| Crystal | Case | Functional | Result |
|---|---|---|---|
| gas-phase formation of Ir(C2H5)(acac)I(CO) from Ir(acac)(CO) and CH3CH2I via oxidative addition | acac: acetylacetonate | ωB97X-D3(BJ) | Hirshfeld charge of Ir in the first reactant 0.11 e; d(C–I) of the reacting bond in the second reactant 2.13 Å; BO_Mayer(C–I) of the reacting bond in reactant 2 1.03; second reactant's Hirshfeld charge on the reaction-site carbon atom -0.08 e |
| formation of IrH(Me-amd)(NH2)(CO) from Ir(Me-amd)(CO) and NH3 by gas-phase oxidative addition | Me-amd: N,N'-dimethylacetamidinate | ωB97X-D3(BJ) | Hirshfeld charge of Ir in the first reactant 0.06 e; d(N–H) of the reacting bond in the second reactant 1.01 Å; BO_Mayer(N–H) of the reacting bond in reactant 2 1.00; q(N) (Hirshfeld, second reactant) -0.33 e |
| gas-phase oxidative addition of SiH2Cl2 to IrCl(CO)2 to form IrH(SiHCl2)Cl(CO)2 | - | ωB97X-D3(BJ) | Hirshfeld charge of Ir in the first reactant 0.11 e; d(Si–H) of the reacting bond in the second reactant 1.47 Å; BO_Mayer(Si–H) of the reacting bond in reactant 2 0.94; q(Si) (Hirshfeld, second reactant) 0.35 e |
| gas-phase oxygen transfer Ir(acac)(CO) + N2O → IrO(acac)(CO) + N2 | acac: acetylacetonate | ωB97X-D3(BJ) | Hirshfeld charge of Ir in the first reactant 0.11 e; d(N–O) of the reacting bond in the second reactant 1.18 Å; BO_Mayer(N–O) of the reacting bond in reactant 2 1.74; second reactant's Hirshfeld charge on the reaction-site nitrogen atom 0.22 e |
| gas-phase oxidative addition Ir(EtCp) + CH4 → IrH(EtCp)(CH3) | - | ωB97X-D3(BJ) | Hirshfeld charge of Ir in the first reactant 0.04 e; d(C–H) of the reacting bond in the second reactant 1.10 Å; BO_Mayer(C–H) of the reacting bond in reactant 2 1.00; q(C) (Hirshfeld, second reactant) -0.17 e |
| the gas-phase oxidative addition Ir(EtCp) + SiH2Cl2 → IrH(SiHCl2)(EtCp) | - | ωB97X-D3(BJ) | Hirshfeld charge of Ir in the first reactant 0.04 e; d(Si–H) of the reacting bond in the second reactant 1.47 Å; BO_Mayer(Si–H) of the reacting bond in reactant 2 0.94; q(Si) (Hirshfeld, second reactant) 0.35 e |
| the gas-phase oxidative addition IrCl(CO)3 + SiH4 → IrH(SiH3)Cl(CO)3 | - | ωB97X-D3(BJ) | Hirshfeld charge of Ir in the first reactant 0.00 e; d(Si–H) of the reacting bond in the second reactant 1.48 Å; BO_Mayer(Si–H) of the reacting bond in reactant 2 0.96; q(Si) (Hirshfeld, second reactant) 0.29 e |
| Ir(acac)(CO)2 + SiH4 → IrH(SiH3)(acac)(CO)2 (oxidative addition, gas phase) | acac: acetylacetonate | ωB97X-D3(BJ) | Hirshfeld charge of Ir in the first reactant 0.09 e; d(Si–H) of the reacting bond in the second reactant 1.48 Å; BO_Mayer(Si–H) of the reacting bond in reactant 2 0.96; q(Si) (Hirshfeld, second reactant) 0.29 e |
| gas-phase oxidative addition of HCl to Ir(CH2CHCH2)(CO)2 to form IrH(CH2CHCH2)Cl(CO)2 | - | ωB97X-D3(BJ) | Hirshfeld charge of Ir in the first reactant 0.00 e; d(Cl–H) of the reacting bond in the second reactant 1.28 Å; BO_Mayer(Cl–H) of the reacting bond in reactant 2 0.99; q(Cl) (Hirshfeld, second reactant) -0.13 e |
| gas-phase oxidative addition IrCp + H2 → IrH2Cp | - | ωB97X-D3(BJ) | Hirshfeld charge of Ir in the first reactant 0.05 e; r_H–H (reacting bond, reactant 2) 0.76 Å; Mayer bond order of the reactive hydrogen–hydrogen bond in reactant 2 1.00 |
| gas-phase formation of Ir(C2H5)(acac)I(CO)2 from Ir(acac)(CO)2 and CH3CH2I via oxidative addition | acac: acetylacetonate | ωB97X-D3(BJ) | Hirshfeld charge of Ir in the first reactant 0.09 e; d(C–I) of the reacting bond in the second reactant 2.13 Å; BO_Mayer(C–I) of the reacting bond in reactant 2 1.03; second reactant's Hirshfeld charge on the reaction-site carbon atom -0.08 e |
| Ir(acac)(CO) + SiH4 → IrH(SiH3)(acac)(CO) (oxidative addition, gas phase) | acac: acetylacetonate | ωB97X-D3(BJ) | Hirshfeld charge of Ir in the first reactant 0.11 e; d(Si–H) of the reacting bond in the second reactant 1.48 Å; BO_Mayer(Si–H) of the reacting bond in reactant 2 0.96; q(Si) (Hirshfeld, second reactant) 0.29 e |